{"compound": "rhombohedral InGaAl₂N₄", "space_group": "R-3m", "system": "ε_biax = +2% in the (0001) plane, all other strains zero", "method": "PBEsol", "calculated smallest direct gap [eV]": 2.089}
{"compound": "InAlP2", "space_group": "P3m1", "system": "+1.5% biaxial strain in the (0001) plane", "method": "PET-MAD-S 1.6+D3(BJ) (machine-learned potential)", "energy difference ΔE with respect to the unstrained lattice [meV per atom]": 5.048, "mean biaxial stress (tension positive) [GPa]": 2.343}
{"compound": "tetragonal KBaSrLa₃Ca₆", "space_group": "I4mm", "method": "r2SCAN", "mean atomic volume [A^3/atom]": 47}
{"compound": "Sc2GeO", "space_group": "P63/mmc", "method": "MACE-MPA-0 (machine-learned potential)", "remark": "without LO-TO splitting", "ω_max(Γ) [1/cm]": 333}
{"compound": "Mg3ZnO4", "space_group": "C2/m", "system": "+1.6% biaxial strain in the (010) plane, other dimensions held", "method": "PET-OMat-S (machine-learned potential)", "energy difference ΔE with respect to the unstrained lattice [meV per atom]": 5.719, "mean biaxial stress (tension positive) [GPa]": 5.636}
{"compound": "cubic Au₂As", "space_group": "Fm-3m", "method": "GAM", "mean atomic volume [A^3/atom]": 22}
{"compound": "trigonal SnGeC", "space_group": "P3m1", "method": "vdW-DF3-opt2", "formation energy from the elements [eV atom⁻¹]": 1.0}
{"compound": "tetragonal MgIn₂SnN₄", "space_group": "I-42m", "method": "PBEsol", "remark": "without LO-TO splitting", "ω_max(Γ) [1/cm]": 612}
{"compound": "Na2Li2SnO4", "space_group": "C2/m", "system": "+3% uniaxial strain along [100], other dimensions held", "method": "r2SCAN", "remark": "without LO-TO splitting", "ω_max(Γ) [1/cm]": 601}
{"compound": "In2Al5As5P2", "space_group": "R3m", "method": "PBEsol", "min. optical phonon freq. at Γ (imag. as negative) [1/cm]": 30.55}
{"compound": "NiPtCu8", "space_group": "P4/m", "system": "+1.6% biaxial strain in the (001) plane, other dimensions held", "method": "r2SCAN", "min. optical phonon freq. at Γ (imag. as negative) [1/cm]": 105.9}
{"compound": "trigonal Li₃InAg₂At₆", "space_group": "P31m", "method": "HSE06", "electron effective mass m* [m_0]": 0.59}
{"compound": "trigonal GaAlNP", "space_group": "P3m1", "method": "HSE06", "formation energy from the elements [eV atom⁻¹]": -0.6}
{"compound": "Cu3Ni", "space_group": "I4/mmm", "method": "LDA", "formation energy from the elements [eV atom⁻¹]": 0.0}
{"compound": "rhombohedral trinickel boride", "space_group": "R-3c", "method": "HSE06", "density of states within about 0.2 eV of the Fermi energy [states/eV per atom]": 0.267, "G_VRH [GPa]": 52.79, "Hill-averaged Young's modulus [GPa]": 145.9, "elastic constant C11 [GPa]": 278.1, "elastic constant C12 [GPa]": 194.4, "elastic constant C13 [GPa]": 161.3}
{"compound": "tetragonal CaPtN", "space_group": "P4₂/mmc", "method": "PET-MAD-S 1.6 (machine-learned potential)", "G_VRH [GPa]": 45.09, "Hill-averaged Young's modulus [GPa]": 119.0, "elastic constant C11 [GPa]": 340.7, "elastic constant C12 [GPa]": 91.77, "elastic constant C13 [GPa]": 50.84, "elastic constant C33 [GPa]": 101.1}
{"compound": "trigonal SiSn", "space_group": "P3m1", "method": "MS-B86bl", "mean atomic volume [A^3/atom]": 28}
{"compound": "tetragonal Rb₂RuO₂Cl₄", "space_group": "I4/mmm", "system": "using the Cs₂RuO₂Cl₄ cell parameters", "method": "evGW@r2SCAN", "calculated smallest direct gap [eV]": 5.409}
{"compound": "τ-manganese aluminum", "space_group": "P4/mmm", "system": "+1% [100] uniaxial strain, lateral dimensions fixed", "method": "HISS", "remark": "doubtful; without LO-TO splitting", "ω_max(Γ) [1/cm]": 266}
{"compound": "orthorhombic SrPb₄Se₅", "space_group": "Immm", "method": "HSE06", "formation energy from the elements [eV atom⁻¹]": -0.9}
{"compound": "orthorhombic YNi₄Sn", "space_group": "Cmmm", "method": "PBEsol", "mean atomic volume [A^3/atom]": 15}
{"compound": "In3GaSb4", "space_group": "P-4m2", "method": "PET-OMat-S (machine-learned potential)", "bulk modulus B0 [GPa]": 38}
{"compound": "rhombohedral In₂Ga₅Sb₇", "space_group": "R3m", "method": "HSE06", "mean atomic volume [A^3/atom]": 31}
{"compound": "KNaMg2As2", "space_group": "P4mm", "method": "HSE06", "electron effective mass m* [m_0]": 0.16}